Simulation summary

AgBaF6 (space group C2/m)
functional: PBEsol
volume: 14.8 Å³ per atom

Mo3WTa4 (space group C2/m)
functional: r2SCAN-L
density of states within about 0.4 eV of the Fermi level: 0.810 states/eV per atom

HgCd2MgSTe3 (space group Pm)
functional: M06-2X
calculated smallest direct gap: 2.975 eV

ReWZr2S8 (space group Pmm2)
functional: LDA
calculated band gap: 0.00 eV